Computed values

Fe3CoBa4O11 (I4mm, no. 107); DFT (r2SCAN); density 6.32 g/cm³; cohesive energy 5.25 eV/atom
TcRuSr2O6 (Cmcm, no. 63); DFT (r2SCAN); magnetic moment 0.0 μB/atom
Tl3SrInTe3 (Fmm2); hybrid DFT (HSE06); calculated least direct gap 0.81 eV
Hf2KTe6 (Amm2, no. 38); r2SCAN+rVV10; volume 31 Å³/atom
CuMnGe (F-43m, no. 216); DFT-PBE; volume 16 Å³/atom
Pd2CsBr5 (C2/c, no. 15); r2SCAN+rVV10; volume 30 Å³/atom
La3As2O7Br (P42/mnm, no. 136); DFT (r2SCAN); formation energy -2.8 eV/atom
ordered Hg0.5Cd0.5F2 (Pmc21, no. 26); hybrid DFT (HSE06); calculated band gap 3.5 eV
OsKO2F2 (P4/mbm, no. 127); r2SCAN+rVV10; density 5.72 g/cm³; energy above competing phases 0 meV/atom; cohesive energy 4.81 eV/atom; states at Fermi level 0.24 per eV per atom
gold(I) chloride (I41/amd, no. 141); r2SCAN+D4; magnetic moment 0.0 μB/atom
ZnLaSbO (P4/nmm, no. 129); DFT (r2SCAN); magnetic moment 0.0 μB/atom
Ca2In3 (P4/mbm); DFT (r2SCAN); magnetic moment 0.0 μB/atom